Simulation summary

formula & symmetry & system & experimental value & theory & remark & result \\
\hline
NiScBN & P4/nmm, tetragonal & - & - & r²SCAN & - & formation enthalpy -1.22 eV atom⁻¹ \\
BeSiP2 & I-42d & (110) surface & - & r²SCAN+rVV10 & - & surface energy per unit area 1.36 J/m² \\
NaPb6GdTh8Cl48 & P-3 & - & - & HSE & - & theoretical bandgap 4.90 eV \\
InPdRhMn & P2$_1$/m, monoclinic & - & - & r²SCAN & - & bulk elastic modulus 155 GPa \\
ordered ZnSn$_{0.5}$Si$_{0.5}$N$_2$ (010) & Pmn2$_1$, orthorhombic & - & - & r²SCAN & - & surface energy per unit area 1.21 J/m² \\
Sn$_9$HgSe$_{18}$ & R$\bar{3}$m, rhombohedral & - & - & r²SCAN+rVV10 & - & bulk elastic modulus 29 GPa \\
ordered Hg$_{0.5}$Zn$_{0.5}$SnP$_2$ & I$\bar{4}$, tetragonal & - & - & r²SCAN+rVV10 & - & V/N 23.7 Å3/atom \\
V$_5$CuBiAg$_5$Cs$_{12}$Te$_{24}$ & P1, triclinic & - & - & r²SCAN+rVV10 & - & bulk elastic modulus 15 GPa \\
Dy$_2$NCl$_3$ & Pbcn, orthorhombic & - & - & G0W0@r²SCAN, before the exciton & 4f levels left out & one-shot GW bandgap before subtracting the exciton binding energy 5.60 eV \\
Ru$_2$BaB$_2$ & I4/mmm, tetragonal & - & - & r²SCAN & - & ρ$_{calc}$ 6.63 g/cm³; signed distance to the hull of all other phases (positive above) -43 meV atom⁻¹; E$_{coh}$ per atom 5.77 eV atom⁻¹; DOS(E$_F$) 0.48 per eV per atom \\
Zr2MnAl3 & R-3m & - & - & r²SCAN & the magnetic order is undecided & maximum atomic magnetic moment μ$_{max}$ 3.43 μ_B; magnetisation μ$_{0M}$ 0.00 T; absolute value of the spin polarization at E$_F$ 0.00 %; energy by which FM order is favored over the best competing order -3 meV per magnetic atom \\
Fe7AlB6 & Amm2 & - & - & r²SCAN & - & V/N 9.2 Å3/atom \\
Ga$_2$ZnTa (001) & Cmmm, orthorhombic & - & - & r²SCAN & - & surface energy per unit area 1.48 J/m² \\
HgMo7Si14N28 & P-6m2 & - & - & r²SCAN & - & V/N 10.8 Å3/atom \\
caesium aluminate & Fd$\bar{3}$m, cubic & - & - & r²SCAN & - & magnetic moment per atom 0.00 μ_B/atom \\
Hf$_2$Zr$_5$InC$_6$Bi & P3m1, trigonal & - & - & r²SCAN & - & formation enthalpy -0.88 eV atom⁻¹ \\
B3 silver monochloride (100) & - & - & - & r²SCAN+rVV10 & - & surface energy per unit area 0.11 J/m² \\
AcMgSi & P4/nmm & - & - & r²SCAN & - & magnetic moment per atom 0.26 μ_B/atom \\
BeSi5As2 & P-4m2 & - & - & r²SCAN & - & magnetic moment per atom 0.00 μ_B/atom \\
Bi$_4$Mo$_{12}$W$_{30}$Rb & Fmmm, orthorhombic & - & - & r²SCAN & - & magnetic moment per atom 0.00 μ_B/atom \\
Fe8SnSe18 & C2/c & - & - & a learned potential, on slabs that it relaxed and DFT didn't & - & ⟨γ⟩_Wulff (MLIP-relaxed slabs, not DFT-relaxed) 0.69 J/m²; Wulff area fraction of the main facet family from slabs relaxed with a machine-learning potential but not with DFT 49 %; flatness of the Wulff polyhedron based on surface slabs relaxed only with a machine-learned force field 1.98; Wulff shape elongation (MLIP-relaxed slabs, no DFT relaxation) 1.02; sphericity of the equilibrium crystal shape from slabs relaxed with a machine-learning potential rather than DFT 0.83 \\
Rh$_{53}$Gd$_{25}$ & P$\bar{3}$m1, trigonal & - & - & r²SCAN & - & V/N 17.7 Å3/atom \\
MnMg$_4$O$_5$ & I4/m, tetragonal & - & - & r²SCAN+U & - & magnetic moment per atom 0.00 μ_B/atom \\
nitrate of soda & R$\bar{3}$, rhombohedral & - & NaNO3 (R-3c): formation enthalpy -467.85 kJ/mol (298 K) & r²SCAN+rVV10 & - & formation enthalpy -0.97 eV atom⁻¹ \\